Simulation summary

According to HSE06, a Fe-on-Ga substitution (next to 4 N) in Ga₅AlN₄P₂ [R3, no. 146] (1 out of 10) has a lattice parameter a of 5.881 Å, a length of lattice vector c of 16.74 Å, an average of the 4 shortest interatomic distances from the doping site of 2.100 Å and a change in cell volume per atom of 0.333 %. According to r2SCAN, Ba3Pt7Sn2 [C2/m] has a lattice parameter a of 10.15 Å, a lattice constant b of 5.860 Å and a length of lattice vector c of 9.441 Å. According to HSE06, a neutral Si vacancy (site 8 of 12) in SnGeSi₁₂ [R3m, no. 160] (56-atom supercell, elemental reference states) (remark: doubtful: it includes the strain energy of another functional's geometry) has an E_f of 3.80 eV. According to PET-OMAD-S (machine-learned potential), the TiPt (001) surface [Pnma, no. 62] (8.2 Å thick film) has a surface formation energy of 2.09 J/m2. According to r²SCAN+D3(BJ), a N-on-S substitution (site 4 of 4) in TaWV₂S₈ [P6̄m2, no. 187] (1 out of 24) (remark: doubtful: it includes the strain energy of another functional's geometry) has a ΔE_sub of 1.84 eV. According to PBEsol, the HfGeN₂O (010) surface [Cc, no. 9] (12.3 Å thick film) has a surface formation energy of 1.46 J/m2. At the BLYP level, a neutral Ta vacancy (site 3 of 3) in Ta5WC6 [C2/m] (36-atom cell) shows a D(E) averaged from about 0.4 eV below to about 0.4 eV above E_F of 0.277 states/eV per atom. At the r²SCAN+D3(BJ)-ATM level, a Zn-on-In substitution (site 2 of 6) in In₆Se₅S [P3m1, no. 156] (1 out of 18) (remark: doubtful) shows a net spin magnetisation per cell of 0.125 μ_B and a largest on-site spin moment of 0.013 μ_B. According to r²SCAN+D3(BJ), a Cl-on-Te substitution (site 4 of 4) in Sb₄AsTe₇ [P3̄m1, no. 164] (3.57% Cl doping) has a D(E) averaged from about 0.4 eV below to about 0.4 eV above E_F of 0.373 states/eV per atom. At the r2SCAN level, Au substituting for Cd (site 2 of 2) in MgCd2Zn3Se6 [Cm] (1 in 6) shows a ΔE_sub of 2.44 eV. At the LDA level, the Pb₄CdS₅ (100) surface [I4/m, no. 87] (9.2 Å thick film) shows an ionization potential (IP) of 4.79 eV. At the r2SCAN level, an As-on-Se substitution in Cd₂ZnSeTe₂ [Cm, no. 8] (1 out of 6) shows a ΔE_sub of 1.94 eV. According to SevenNet-l3i5+D3(BJ) (machine-learned potential), a 2D sheet of GaSF [P3m1, no. 156] (number of layers: 1) has a ΔE_f of -1.43 eV atom⁻¹. At the r2SCAN level, a W-on-Cr substitution in VCr₄Al [F4̄3m, no. 216] (1 out of 16) shows a D(E) averaged from about 0.4 eV below to about 0.4 eV above E_F of 0.548 states/eV per atom. At the HSE12s level, Hf₃S₄SeTe [Cm, no. 8] shows a computed direct band gap of 0.856 eV. According to LAK, the (100) surface of MgSO4 [I41/amd] (9.9 Å film) (remark: doubtful: it includes the strain energy of another functional's geometry) has a surface formation energy of 0.44 J/m2.